First-principles data

PBEsol+DMFT predicts that a (111)-oriented surface of Co3Cr [Pm-3m] (6.0 Å film) has a largest lasting moment of a d shell in the paramagnet of 1.768 μB, a largest instantaneous moment of a d shell of 2.779 μB and a mass enhancement of the quasiparticles of 2.092.
PBEsol+DMFT predicts that a (001) film of CoCr2Te4 (about 12 Å thick (on the ordered crystal's own axes), with S for the outermost Te) has a largest lasting moment of a d shell in the paramagnet of 3.533 μB and a largest instantaneous moment of a d shell of 3.744 μB.